Simulation summary

| crystal | system | theory | remark | result |
|---|---|---|---|---|
| β-Si<sub>3</sub>N<sub>4</sub>(0001) surface terminated with 6.0 OH nm⁻² and 6.0 NH nm⁻² | reaction BuSH → SBu* + H* (by S-H scission, opening one of the surface's Si-N bonds; BuSH = butanethiol), in-plane cell area 1.50 nm² | rev-vdW-DF2//r²SCAN+rVV10 | r2SCAN+rVV10 missed its lab check on barriers; a higher saddle may lie on the way; a lower path may exist; the slab has a lower form | E<sub>TS</sub> − E<sub>IS</sub>, with the adsorbed state as initial state (IS) 2.33 eV; apparent barrier (transition state vs. separated reactants) 1.79 eV |
| Cl-terminated Si<sub>0.75</sub>Ge<sub>0.25</sub>(001)-(2×1), pseudomorphically strained to Si (−1.0%) | reaction SiH4(g) + Cl* → H* + SiH3Cl(g) (exchange with a surface group; the two bonds swap partners) at a surface Si atom, in-plane supercell area 2.36 nm² | ωB97M-V//r²SCAN+rVV10 | not checked against measurements; one random arrangement of the alloy | surface reaction barrier from the adsorbed reactant, E<sub>act</sub> 1.63 eV; apparent activation energy (TS relative to the separated reactants) 1.48 eV; reverse barrier height with respect to the products in their adsorbed state 1.61 eV |
| native copper oxide modeled as Cu<sub>2</sub>O(100) with 5.6 bridging OH nm⁻² | reaction O-H* + MoCl5 → O-MoCl4* + HCl at a full inhibitor layer of aniline (bound by aniline + OH* → C6H6N* + H2O; 4.2 per nm²), in-plane cell area 1.43 nm² | r²SCAN+rVV10 | not checked against measurements; the adsorbed precursor is ionized, so this holds only at about one per cell | E<sub>TS</sub> − E<sub>IS</sub>, with the adsorbed state as initial state (IS) 2.25 eV |
| a-SiO<sub>2</sub> with a Si-CH<sub>3</sub> coverage of 4.1 nm⁻² | reaction C-H* + RuO4 → C-(RuO4·H)*, in-plane cell area 1.45 nm² | rev-vdW-DF2//r²SCAN+rVV10 | r2SCAN+rVV10 missed its lab check on barriers; a lower, reacted state exists; may include the release of crowding strain; one patch of a glass that a learned potential made; the slab may have a lower form | E<sub>TS</sub> − E<sub>IS</sub>, with the adsorbed state as initial state (IS) 1.32 eV |
| otherwise H-terminated 4H-SiC(000-1) with bilayer steps | reaction CH3* + H* → CH2* + H2(g) (elimination from an adsorbed fragment; the group's H leaves with the other site's H, and its C atom bonds to that site) at two neighbouring atoms of a step's edge (Si-CH3 and Si-H), in-plane supercell area 2.62 nm² | rev-vdW-DF2//r²SCAN+rVV10 | not checked against measurements | activation energy E<sub>a</sub> 3.74 eV; reverse barrier height with respect to the products in their adsorbed state 1.27 eV |
| Si(111), with one H on each top Si atom | etch step Br2(g) → Br (on a further H) + Br (on a further Si), with the surface's Si-Si and Si-H parted, which frees HBr (the first reaction of Br2 near the Si-Si back bond of (*Si)2SiBr2; once the site has reacted with 1 HBr), 1.15 nm² cell | HSE06-D3(BJ)//r²SCAN+rVV10 | r2SCAN+rVV10 missed its lab check on barriers; another bond may react more easily | forward activation barrier starting from the adsorbed reactant 0.95 eV; energy of the transition state relative to the isolated reactants 0.49 eV; activation energy of the reverse reaction 0.67 eV; overall activation barrier (maximum energy increase from any state to a subsequent one) 0.95 eV |
| otherwise adsorbate-free InP(001) in the 2×4 mixed-dimer structure | reaction H* + H* → H2(g) (recombinative desorption) at the two atoms of one dimer (In-H and P-H), in-plane supercell area 2.77 nm² | r²SCAN+rVV10 | this method missed its lab check on barriers | activation energy E<sub>a</sub> 1.34 eV; reverse barrier height with respect to the products in their adsorbed state 1.05 eV |
| clean TiN (100) facet | reaction [C2H3O2]* + Mo(NtBu)2(NMe2)2 → NMe2* + [C2H3O2]Mo(NtBu)2(NMe2)* (Mo(NtBu)2(NMe2)2 = bis(tert-butylimido)bis(dimethylamido)molybdenum) at a full inhibitor layer of acetic acid (bound by AcOH → C2H3O2* + ½ H2; 5.6 per nm²), in-plane cell area 1.78 nm² | optB88-vdW//r²SCAN+rVV10 | not checked against measurements; from a constrained structure, not a true saddle; its electronic state is in doubt | E<sub>TS</sub> − E<sub>IS</sub>, with the adsorbed state as initial state (IS) 3.99 eV |